According to PBEsol, a 2D sheet of TaS2 (tantalum sulfide) has a maximum zone-centre vibrational frequency of the computational cell of 393.3 1/cm.